Calculations on Li$_2$Sr$_4$Ca$_7$Si$_4$S$_{14}$ (space group P$\bar{3}$m1) with r²SCAN+rVV10 with independent particles and HSE06's gap, at long wavelengths yield an IPA birefringence Δn(0) in the static limit of 0.048 and an index of refraction n(λ → ∞) at the independent-particle level of 2.30. Calculations on GaO (space group Pbca) with r²SCAN with independent particles and HSE06's gap, at long wavelengths yield an IPA birefringence Δn(0) in the static limit of 0.129 and an index of refraction n(λ → ∞) at the independent-particle level of 1.99. Calculations on ZrO(O$_2$) (space group P2$_1$/m) with r²SCAN with independent particles and G0W0's gap, at long wavelengths yield an IPA birefringence Δn(0) in the static limit of 0.172 and an index of refraction n(λ → ∞) at the independent-particle level of 1.92. With r²SCAN with independent particles and HSE06's gap, at long wavelengths, we obtain for GaN an IPA birefringence Δn(0) in the static limit of 0.024 and an index of refraction n(λ → ∞) at the independent-particle level of 2.22. When it is measured, the refractive index is 2.33 (hexagonal, at 1240 nm, at 1 eV). With r²SCAN with independent particles and HSE06's gap, at long wavelengths, we obtain for ordered AgTa$_{0.5}$Nb$_{0.5}$O$_3$ (space group R3) an IPA birefringence Δn(0) in the static limit of 0.058 and an index of refraction n(λ → ∞) at the independent-particle level of 2.30. Calculations on MgAl$_2$SnS$_5$ (space group P$\bar{3}$m1) with r²SCAN+rVV10 with independent particles and HSE06's gap, at long wavelengths yield an IPA birefringence Δn(0) in the static limit of 0.026 and an index of refraction n(λ → ∞) at the independent-particle level of 2.52. Calculations on CuScO$_3$ (space group R3c) with r²SCAN+U with independent particles and r²SCAN+U's gap, at long wavelengths yield an IPA birefringence Δn(0) in the static limit of 0.056 and an index of refraction n(λ → ∞) at the independent-particle level of 3.23. Calculations on La5GaTi4O17 (space group Pnnm) with r²SCAN with independent particles and HSE06's gap, at long wavelengths yield an IPA birefringence Δn(0) in the static limit of 0.031 and an index of refraction n(λ → ∞) at the independent-particle level of 2.17. Calculations on monoclinic ZrO$_2$ with r²SCAN with independent particles and G0W0's gap, at long wavelengths yield an IPA birefringence Δn(0) in the static limit of 0.078 and an index of refraction n(λ → ∞) at the independent-particle level of 2.09. In experiments on it, the size of the birefringence is 0.07 (baddeleyite, single crystal, at 589 nm) and the refractive index is 2.2 (baddeleyite, at 589 nm). Calculations on AgScP$_2$S$_6$ (space group P$\bar{3}$1c) with an independent-particle absorption spectrum (r²SCAN+rVV10, shifted to HSE06's gap) yield an IPA birefringence Δn(0) in the static limit of 0.270, a polarization anisotropy of the absorption onset of 0.01 eV, an index of refraction n(λ → ∞) at the independent-particle level of 2.49, an ε$_∞$ (IPA) of 6.21 and a calculated offset of the absorption edge above E$_g$ of 0.04 eV. With r²SCAN with independent particles and HSE06's gap, at long wavelengths, we obtain for ordered InTa$_{0.5}$Nb$_{0.5}$O$_3$ (space group R3) an IPA birefringence Δn(0) in the static limit of 0.040 and an index of refraction n(λ → ∞) at the independent-particle level of 2.18. With r²SCAN+rVV10 with independent particles and HSE06's gap, at long wavelengths, we obtain for GaAlSb2 (space group P-4m2) an IPA birefringence Δn(0) in the static limit of 0.002 and an index of refraction n(λ → ∞) at the independent-particle level of 3.40. With an independent-particle absorption spectrum (r²SCAN, shifted to HSE06's gap), we obtain for zinc-blende Ge$_{0.5}$Si$_{0.5}$ an IPA birefringence Δn(0) in the static limit of 0.000, a polarization anisotropy of the absorption onset of 0.00 eV, an index of refraction n(λ → ∞) at the independent-particle level of 3.42, an ε$_∞$ (IPA) of 11.72 and a calculated offset of the absorption edge above E$_g$ of 1.87 eV. With r²SCAN with independent particles and HSE06's gap, at long wavelengths, we obtain for GeSe (space group C2/m) an IPA birefringence Δn(0) in the static limit of 0.165 and an index of refraction n(λ → ∞) at the independent-particle level of 2.96. Experimentally, GeSe (Pnma) has a refractive index of 4.25 (at 589 nm). Calculations on YHfZrPt$_2$AuSb$_4$ (space group I2$_1$2$_1$2$_1$) with r²SCAN with independent particles and HSE06's gap, at long wavelengths yield an IPA birefringence Δn(0) in the static limit of 0.192 and an index of refraction n(λ → ∞) at the independent-particle level of 4.92. Calculations on KUS$_3$ (space group Pnma) with r²SCAN with independent particles and HSE06's gap, at long wavelengths yield an IPA birefringence Δn(0) in the static limit of 0.016 and an index of refraction n(λ → ∞) at the independent-particle level of 2.75. Calculations on Ge$_{19}$S$_{22}$ (space group Amm2) with r²SCAN+D4 with independent particles and HSE06's gap, at long wavelengths yield an IPA birefringence Δn(0) in the static limit of 0.440 and an index of refraction n(λ → ∞) at the independent-particle level of 2.67. With r²SCAN+U with independent particles and r²SCAN+U's gap, at long wavelengths, we obtain for NaCr$_2$RhO$_8$ (space group C2/m) an IPA birefringence Δn(0) in the static limit of 0.369 and an index of refraction n(λ → ∞) at the independent-particle level of 2.74. Calculations on Ca$_2$FeOsO$_6$ (space group Pca2$_1$) with r²SCAN+U with independent particles and r²SCAN+U's gap, at long wavelengths yield an IPA birefringence Δn(0) in the static limit of 0.167 and an index of refraction n(λ → ∞) at the independent-particle level of 2.64. Calculations on CaCuO2 (space group Cmmm) with r²SCAN+U with independent particles and r²SCAN+U's gap, at long wavelengths yield an IPA birefringence Δn(0) in the static limit of 0.586 and an index of refraction n(λ → ∞) at the independent-particle level of 2.41. With an independent-particle absorption spectrum (r²SCAN, shifted to HSE06's gap), we obtain for ZrMo6S8 (space group P-1) an IPA birefringence Δn(0) in the static limit of 0.637, a polarization anisotropy of the absorption onset of 0.19 eV, an index of refraction n(λ → ∞) at the independent-particle level of 3.97, an ε$_∞$ (IPA) of 15.74, a photovoltaic efficiency limit for an absorber thickness of 100 nm of 21.0 % and a calculated offset of the absorption edge above E$_g$ of 0.17 eV. With r²SCAN+U with independent particles and r²SCAN+U's gap, at long wavelengths, we obtain for LuCuO3 (space group Pnma) an IPA birefringence Δn(0) in the static limit of 0.191 and an index of refraction n(λ → ∞) at the independent-particle level of 3.33. With r²SCAN with independent particles and HSE06's gap, at long wavelengths, we obtain for CuNb$_2$HSe$_2$S$_2$ (space group Pmma) an IPA birefringence Δn(0) in the static limit of 0.322 and an index of refraction n(λ → ∞) at the independent-particle level of 3.48. Calculations on LiMgAuAl2O5 (space group P21/m) with r²SCAN with independent particles and HSE06's gap, at long wavelengths yield an IPA birefringence Δn(0) in the static limit of 0.263 and an index of refraction n(λ → ∞) at the independent-particle level of 2.17.